Calculated properties

## acac dissociation from adsorbed AlH2(acac) on Al-terminated Ni2Al3(10-11), acac: acetylacetonate
RPBE//rev-vdW-DF2 results
remark: this method puts whole depositions too far uphill; a bond is so stretched that an adsorbate may be little more than its pieces
reaction energy with each species adsorbed separately: 0.38 eV

## Ta on S's site in free-standing monolayer 2H-MoS2
r2SCAN+rVV10 results
remark: such values missed their lab check
(0/+) donor level above the valence band: 1.02 eV
(0/+) donor level below the conduction band: 0.75 eV
ε(+1/0) − E_vac: -5.14 eV
(-/0) acceptor level above the valence band: 1.94 eV
(-/0) acceptor level below the conduction band: -0.17 eV
ε(0/-1) − E_vac: -4.22 eV

## monoclinic zirconium dioxide (#14), Ti_Zr-La_Zr complex, charge 0, spin 1/2, about C1 symmetry, nucleus: O with 1 Ti at 1.89 Å, 1 Zr at 2.14 Å, 1 O at 2.16 Å and 1 La at 2.50 Å, 2.16 Å from the atom with the most spin
HSE06 results
remark: a lower, rearranged state exists
principal component of A(¹⁷O) with the smallest absolute value: -2.28 MHz
¹⁷O HFC principal value Aii (second largest in magnitude): -3.50 MHz
principal component of A(¹⁷O) with the largest absolute value: -161 MHz
core spin-polarisation contribution to A_iso(¹⁷O): 46.0 MHz

## InGaZnO4 in the amorphous phase, In atom (bonded to 5 O; 3.78 Å from the defect) at an O vacancy with one H 2.6 Å away (charge -1; as H on metal; the missing O was bonded to 1 In, 1 Ga and 1 Zn; the metals nearest to the vacant site are In at 1.5 Å, Ga at 1.6 Å, Ga at 2.6 Å, Ga at 3.5 Å and Ga at 3.6 Å)
r2SCAN results
remark: such values missed their lab check, which had only other elements; a learned potential made the glass; the structure isn't a minimum in HSE06; metals trap two of the electrons, and in HSE06 such forms are almost never as stable as charge +1
¹¹⁵In nuclear quadrupole coupling constant (C_Q): 248 MHz
quadrupole asymmetry parameter η: 0.68

## hydroxylated α-Al2O3(0001), with 15.3 bridging OH per nm², band of the bend of OH bonded to two Al (mixed with the bend of OH bonded to two Al and Mo; the 4th highest in wavenumber of 7 such; one mode per cell) at the reacting site before the step O-H* + (O)2MoF4* → (O)3MoF3* + HF (earlier: MoF6 binds at O-H and loses F as HF, then the grafted group loses F as HF to another O-H), 1.4 nm² cell
rev-vdW-DF2 results
remark: such values missed their lab check in r2SCAN+rVV10
ω_harm: 832 cm^-1

## SiH3Cl* → SiH3* + Cl* on tetragonal WSi2(112), Si-terminated, 4.8 CH3 nm⁻² precoverage, periodic surface cell of 1.24 square nanometres
RPBE//rev-vdW-DF2 results
remark: the barrier may be too high, as the path starts above the reactants' lowest state; the surface itself rearranges; the layer rearranges into a higher form than its reference, and a lower one may exist; DFT didn't follow the whole path
Ea,rev (from separately adsorbed products): 1.18 eV
ETS − E(gas-phase reactant): 2.53 eV

## glassy phosphosilicate network of composition Si32P4O74 with 0.125 P atoms per Si, reaction Si-O + CH3OH → Si-OCH3 + H-O of one molecule with one Si-O bond, for one representative 1.61 Å Si–O bond, attacked Si coordinated by 4 O, leaving O by 2 Si, Si–O–Si angle 162°
rev-vdW-DF2 on r2SCAN+rVV10 geometries results
remark: barely checked against measurements; the glass is a bond-switching model; probably about 0.2 eV too low, to judge by coupled cluster on molecules
ΔE‡ (relative to the separated gas molecule and glass): 1.43 eV
activation barrier ΔE‡ referenced to the molecule's most stable precursor state at the bond: 1.85 eV

## β-Si3N4(10-10), initially bare, with 2 N replaced by 3 O at 3.0 per nm², recoil ejection of SiO from the surface, 13.9 eV recoil along the outward surface normal applied to SiO as a unit, bridging ligands included, 2 Si-N, 1 Si-O and 1 O-Si surface bonds, Si 0.88 Å beneath the topmost atom, 1.32 nm² supercell, T = 0 K, single MD trajectory, fragment taken as the kicked atoms with any ligands carried along, less any that detached
r2SCAN molecular dynamics results
magnetic moment within the departing fragment's atomic spheres at 7.15 fs: 0.00 μB
magnetic moment within the departing fragment's atomic spheres at 15.75 fs: 0.00 μB
magnetic moment within the departing fragment's atomic spheres at 27.02 fs: 0.00 μB
magnetic moment within the departing fragment's atomic spheres at 43.82 fs: 0.00 μB
magnetic moment within the departing fragment's atomic spheres at 63.62 fs: 0.00 μB
magnetic moment within the departing fragment's atomic spheres at 86.82 fs: 0.00 μB

## niobium disilicide (NbSi2) (#180), Cu_Si
r2SCAN results
Bader charge on Cu: -0.31 e
magnetic moment on the Cu atom: 0 μB
relaxation volume: 1.2 Å³
minimum Cu-Si distance: 2.50 angstrom
minimum Cu-Nb distance: 2.67 angstrom

## amorphous In-Zn oxide (In:Zn = 5:1), Zn atom (bonded to 4 O; 2.72 Å from the defect) at interstitial H (charge -1; as a hydroxyl; nearest metals Zn at 2.5 Å, Zn at 2.7 Å, In at 2.8 Å, In at 2.8 Å and In at 2.9 Å)
r2SCAN results
remark: not checked against measurements; a learned potential made the glass; it may ionize in a larger cell; metals trap two of the electrons, and in HSE06 such forms are almost never as stable as charge +1; without the cell's charged background, about 0.2 eV higher per unit of positive charge; with the core hole its sign may differ
initial-state Zn 1s core-level shift (CLS) from the mean Zn binding energy in the defect-free film: 0.45 eV
initial-state Zn 1s core-level shift (CLS) from the same atom's binding energy in the pristine structure: 0.40 eV

## gaseous AlH3(NMe3), name: trihydrido(trimethylamine)aluminium
G0W0@ωB97X-D3(BJ)//ωB97X-D3(BJ) results
remark: not checked against measurements
binding energy of occupied level 8, counted from the highest, with levels of like energy grouped: 17.8 eV
binding energy of occupied level 9, counted from the highest, with levels of like energy grouped: 21.0 eV
binding energy of occupied level 10, counted from the highest, with levels of like energy grouped: 24.1 eV
binding energy of occupied level 11, counted from the highest, with levels of like energy grouped: 30.0 eV

## α-cristobalite SiO2(101) with 4.9 Q3 silanols (single Si-OH) per nm², reaction O-InEt2* + O3 → O-InEt(OOOEt)* (oxidant's insertion; following O-H* + InEt3 → O-InEt2* + C2H6; the grafted In is bonded to one O and one OH of the surface), 1.63 nm² simulation cell
HSE06-D3(BJ)//r2SCAN+rVV10 results
remark: not checked against measurements; its electronic state is in doubt; one determinant describes ozone poorly
TS energy vs. separated reactants: -0.66 eV
energy barrier of the reverse step: 2.44 eV